Within r2SCAN, Mg incorporated on the Hf sublattice neighboring a Cu interstitial in m-hafnium(IV) oxide (defect charge of -1) is found to have a Hf Bader charge (one atom, 4.2 Å from the defect center) of 2.65 e.